Calculated properties

a free-standing (010) film of 6 cation layers cut from monoclinic (P21/c) ZrO2, 2×1 cell, bare by one-shot HSE06 on r²SCAN+rVV10 orbitals and geometries (remark: not checked against measurements; the k-mesh can miss a band edge) => mean IE of the two faces 8.91 eV, electron affinity E$_{vac}$ − E$_{C}$ (avg. of both sides) 3.69 eV, calculated energy gap (counting any surface states) 5.22 eV
isolated slab with 12 metal-atom layers built from bulk P21/c HfO$_{2}$ in the (110) orientation, bare by r²SCAN+rVV10 (remark: not checked against measurements; the k-mesh can miss a band edge) => mean IE of the two faces 6.08 eV, electron affinity E$_{vac}$ − E$_{C}$ (avg. of both sides) 1.77 eV, calculated energy gap (counting any surface states) 4.31 eV
free-standing (011) slab of polar orthorhombic (Pca21) Hf$_{0.5}$Zr$_{0.5}$O$_{2}$ with 6 cation layers, polar axis c, Hf and Zr in alternate planes, with 1 × (F⁻ added on the positive face and O replaced by F on the negative face) per 37 Å² cell by one-shot HSE06 on r²SCAN+rVV10 orbitals and geometries (remark: not checked against measurements; the k-mesh can miss a band edge) => ionization energy (IE) of the surface toward which the polarization points 8.83 eV, ionisation energy I of the surface with negative bound charge 6.94 eV, E$_{vac}$ − E$_{CBM}$ at the positive polar face 3.64 eV, electron affinity E$_{vac}$ − E$_{C}$ on the side with negative bound polarization charge 1.75 eV, calculated energy gap (counting any surface states) 5.19 eV